DFT results

According to r2SCAN, GaInO6Zn3 in R3m (for T = 600 K) has a phonon thermal conductivity in the a direction inside one 100 nm grain of 7.9 W m⁻¹ K⁻¹, a κL along b in a single 100 nm grain of 7.9 W m⁻¹ K⁻¹ and a grain-interior phonon thermal conductivity parallel to c at 100 nm grain size of 3.3 W m⁻¹ K⁻¹.